Computed values

crystal	system	method	remark	result
otherwise H-terminated Ge(001)-2×1 with −3.0% in-plane strain	reaction Cl* + H* → HCl(g) (recombinative desorption) at the two atoms of one dimer (Ge-Cl and Ge-H), surface cell area 2.41 nm²	r²SCAN+rVV10	not checked against measurements	reaction energy with products at infinite separation 2.09 eV; reaction energy with products still adsorbed 1.78 eV; desorption energy of the gaseous product 0.31 eV
a-Si2N2O with mixed termination (1.7 NH2 + 3.4 OH + 3.4 NH per nm²)	reaction aniline → NHPh* + H* (by N-H scission, opening one of the surface's Si-N bonds), 1.18 nm² surface unit cell	r²SCAN+rVV10	not checked against measurements; its edge-sharing tetrahedra may be unusually reactive; one patch of a glass that a learned potential made; the slab has a lower form	reaction energy from the separated reactants to the adsorbed products -0.77 eV
H/4H-SiC(0001) at a coverage of one H on every surface Si site	etch step (*C)3SiH + F(g) → (*C)3Si• + HF(g) (F• taking H), 0.98 nm² supercell	r²SCAN+rVV10	not checked against measurements; on the hexagonally stacked one of this polytype's two terraces	energy of the separated products relative to the separated reactants -2.04 eV; reaction energy from separated reactants to adsorbed products -2.25 eV; desorption energy of the gas-phase product 0.21 eV
reaction Mo(PhEt)* → Mo(cyclo[C(CHCH3)CHCHCHCHCH])* + H* on Mo(321)	PhEt: ethylbenzene	optB88-vdW//rev-vdW-DF2	this method puts whole depositions too far uphill	reaction energy at infinite separation of the adsorbed species -0.69 eV
the reaction Al(CH3CH(CH2)CH3)* + H* → Al* + CH3CH(CH3)CH3* on Al/Rh-terminated RhAl(110)	-	RPBE//rev-vdW-DF2	this method puts whole depositions too far uphill	reaction energy at infinite separation of the adsorbed species 0.67 eV
wurtzite CoO(0001) with 5.7 bridging OH per nm² (a model of cobalt's native oxide)	reaction [C2H3O2]* + MoCl5 → Cl* + [C2H3O2]MoCl4* at a full inhibitor layer of acetic acid (bound by AcOH + OH* → C2H3O2* + H2O; 5.7 per nm²), 1.40 nm² cell	rev-vdW-DF2//r²SCAN+rVV10	not checked against measurements; its electronic state is in doubt; other bonds change too; this method nearly closes the oxide's gap	reaction energy from the separated reactants to the adsorbed products -0.41 eV
clean (0001) facet of Ru	reaction [C6H13S]* + HfCl4 → Cl* + [C6H13S]HfCl3 at a full inhibitor layer of hexanethiol (bound by HexSH → C6H13S* + ½ H2; 5.7 per nm²), 1.57 nm² surface unit cell	optB88-vdW//r²SCAN+rVV10	not checked against measurements; the separated products may be too high	energy of the separated products relative to the separated reactants 2.08 eV
amorphous SiO2 with 4.1 OH per nm²	reaction [C4H7O2]* + Ru(EtCp)2 → EtCp* + [C4H7O2]Ru(EtCp) (Ru(EtCp)2 = bis(ethylcyclopentadienyl)ruthenium) at a full inhibitor layer of butanoic acid (bound by nPrCOOH + OH* → C4H7O2* + H2O; 3.4 per nm²), less one molecule per cell,, 1.45 nm² cell	rev-vdW-DF2//r²SCAN+rVV10	not checked against measurements; one patch of a glass that a learned potential made; the slab has a lower form	reaction energy from the separated reactants to the adsorbed products 1.99 eV; energy of the separated products relative to the separated reactants 2.65 eV
H transfer to the surface, BHOC(CF3)(CHC(CF3)(O))* → BOC(CF3)(CHC(CF3)(O))* + H*, on Rh(211)	-	optB88-vdW//rev-vdW-DF2	not checked against measurements	reaction energy at infinite separation of the adsorbed species -0.80 eV
amorphous TiO2 with 4.1 OH/nm²	reaction MoF6 → MoF5* + F*, 1.46 nm² surface unit cell	optB88-vdW//r²SCAN+rVV10	not checked against measurements; one patch of a glass that a learned potential made	reaction energy to the adsorbed products relative to the separated reactants (annealed surface) -1.18 eV
uncovered TiN(100) surface	reaction Ru(dmbd)(CO)3 → Ru(dmbd)(CO)2* + CO* (dissociative adsorption; dmbd = 2,3-dimethylbutadiene), surface cell area 1.16 nm²	rev-vdW-DF2//r²SCAN+rVV10	not checked against measurements; a further reaction gives a lower product	ΔE_rxn from the separated reactants to the product -0.73 eV
Si(100) (2×1) reconstructed surface with every dimer atom capped by one H	reaction Si-H* + MoO2Br2 → Si-Br* + MoHO2Br, 1.18 nm² surface unit cell	rev-vdW-DF2//r²SCAN+rVV10	not checked against measurements	reaction energy from the separated reactants to the adsorbed products 0.06 eV; energy of the separated products relative to the separated reactants 0.50 eV; desorption energy of the gaseous by-product 0.44 eV
H-containing amorphous SiBCN (8 at.% H, simulated as Si28B24N54C8H10)	reaction B-C + HF → B-F + H-C of one molecule with one B-C bond, at one 1.64 Å bond picked for a low product, with the attacked B bonded to 1 N and 2 C, and the leaving C to 2 B and 2 Si at angles of 91°, 117° and 121° to the bond	r²SCAN on r²SCAN+rVV10 geometries	the same calculation in r2SCAN+rVV10 missed its lab check on reaction energies; the glass is a bond-switching model; this glass's gap and easiest reactions may be those of defects; the molecule splits at another bond first	E(product) − E(empty glass) − E(free molecule) -2.24 eV
clean (110) facet of W	reaction Mo(MeCp)(CO)2(NO) → Mo(MeCp)(CO)(NO)* + CO* (Mo(MeCp)(CO)2(NO) = dicarbonyl(methylcyclopentadienyl)(nitrosyl)molybdenum) at a full inhibitor layer of acetic acid (bound by AcOH → C2H3O2* + ½ H2; 7.4 per nm²), less one molecule per cell,, 1.48 nm² surface unit cell	r²SCAN+rVV10	not checked against measurements; other bonds change too; the inhibitors move aside, over an unknown barrier	reaction energy from the separated reactants to the adsorbed products -0.22 eV
the reaction CH3CH* → CH2CH* + H* on Ni/Si-terminated NiSi(111)	-	RPBE//rev-vdW-DF2	not checked against measurements	reaction energy at infinite separation of the adsorbed species -0.59 eV
bare Co(0001)	reaction Ru(tmm)(CO)3 → C7H5O3Ru* + H* (by C-H scission; Ru(tmm)(CO)3 = tricarbonyl(trimethylenemethane)ruthenium) at a full inhibitor layer of butanethiol (bound by BuSH → C4H9S* + ½ H2; 6.1 per nm²), less one molecule per cell,, 1.47 nm² cell	optB88-vdW//r²SCAN+rVV10	not checked against measurements	reaction energy from the separated reactants to the adsorbed products 0.91 eV